The W-H pair (W on Cu's site and interstitial H) in Cu (space group Fm-3m) (108-site supercell, 4.04 Å apart, sharing 1 host neighbour, H beside 6 Cu) was studied in r²SCAN, where its d_min(H-Cu) equals 1.81 angstrom.